| Formula | Symmetry | Method | Remark | ΔE_mix vs. P63/mmc Li and P63/mmc Ag [meV per atom] |
|---|---|---|---|---|
| LiAg3 | Imm2 | PBE | doubtful: the cell and its end members may not have kept one structure | -126.2 |